| crystal | symmetry | method | remark | result |
|---|---|---|---|---|
| RbHg2FeF8 | #2 | HSE06 | - | theoretical lowest direct bandgap 4.21 eV; theoretical Eg^SOC 3.85 eV |
| NaLa(CO3)2 | Pmc21 | HSE06 | - | theoretical lowest direct bandgap 6.72 eV; theoretical Eg^SOC 6.62 eV |
| Co2SbBr8 | #12 | r2SCAN+U+rVV10 | - | theoretical lowest direct bandgap 0.29 eV; theoretical Eg^SOC 0.18 eV |
| CsRbAuF6 | #8 | r²SCAN | - | theoretical lowest direct bandgap 1.23 eV; theoretical Eg^SOC 1.18 eV |
| PbMnO(BO3) | #62 | r2SCAN+U | - | theoretical lowest direct bandgap 1.03 eV; theoretical Eg^SOC 0.84 eV |
| VCrCoSi | #216 | HSE06 | - | theoretical lowest direct bandgap 1.40 eV; theoretical Eg^SOC 0.95 eV; theoretical smallest direct gap including spin–orbit coupling (SOC) 1.39 eV |
| Cs2NaTlCl4 | P2/m | HSE06 | - | theoretical lowest direct bandgap 4.69 eV; theoretical Eg^SOC 4.37 eV; theoretical smallest direct gap including spin–orbit coupling (SOC) 4.52 eV |
| SrZnUO5 | #15 | HSE06 | - | theoretical lowest direct bandgap 3.70 eV; theoretical Eg^SOC 3.39 eV; theoretical smallest direct gap including spin–orbit coupling (SOC) 3.39 eV |
| Ce2Th3O9 | #119 | HSE06 | - | theoretical lowest direct bandgap 1.95 eV |
| TlHoGeBr6 | #149 | HSE06 | 4f levels left out | theoretical lowest direct bandgap 4.19 eV; theoretical Eg^SOC 3.78 eV; theoretical smallest direct gap including spin–orbit coupling (SOC) 3.95 eV |
| La5Pd2O12 | C2/m | HSE06 | - | theoretical lowest direct bandgap 0.37 eV |
| Cd3SnS2F6 | #12 | r²SCAN | - | theoretical lowest direct bandgap 2.32 eV; theoretical Eg^SOC 2.32 eV |
| Pb4Ti2Ta2O13 | #44 | HSE06 | - | theoretical lowest direct bandgap 3.20 eV; theoretical Eg^SOC 2.44 eV; theoretical smallest direct gap including spin–orbit coupling (SOC) 3.06 eV |
| alpha'-Sr2SiO4 | #62 | GW (G0W0@r2SCAN) | - | theoretical lowest direct bandgap 7.41 eV; quasiparticle residue at the top of the valence band 0.79; quasiparticle residue at the bottom of the conduction band 0.86; theoretical Eg^SOC 7.41 eV; theoretical smallest direct gap including spin–orbit coupling (SOC) 7.41 eV |
| BaSr2Al2P4 | #12 | HSE06 | - | theoretical lowest direct bandgap 1.19 eV; theoretical Eg^SOC 0.99 eV |
| CeCr(AsO4)2 | #147 | r2SCAN+U | - | theoretical lowest direct bandgap 2.08 eV |
| Ba2ScHO3 | #107 | HSE06 | - | theoretical lowest direct bandgap 5.12 eV; theoretical Eg^SOC 4.99 eV |
| FrAgCl2 | #63 | r2SCAN+rVV10 | - | theoretical lowest direct bandgap 3.08 eV; theoretical Eg^SOC 2.73 eV; theoretical smallest direct gap including spin–orbit coupling (SOC) 3.00 eV |
| C10H12AgAsF6N4 | #15 | HSE06 | - | theoretical lowest direct bandgap 4.06 eV; theoretical Eg^SOC 4.01 eV |
| LiAg2PSe4 | #82 | HSE06 | - | theoretical lowest direct bandgap 2.13 eV; theoretical Eg^SOC 1.91 eV |
| Cs3BaGe2Br9 | P-3m1 | r2SCAN+rVV10 | - | theoretical lowest direct bandgap 2.44 eV |
| C20H14O10Zn | #2 | HSE06 | - | theoretical lowest direct bandgap 3.52 eV; theoretical Eg^SOC 3.50 eV |
| KPbVO4 | #62 | HSE06 | - | theoretical lowest direct bandgap 4.56 eV; theoretical Eg^SOC 4.32 eV; theoretical smallest direct gap including spin–orbit coupling (SOC) 4.34 eV |
| C6H16Br4N2Pb | #14 | HSE06 | - | theoretical lowest direct bandgap 3.31 eV; theoretical Eg^SOC 2.55 eV; theoretical smallest direct gap including spin–orbit coupling (SOC) 2.55 eV |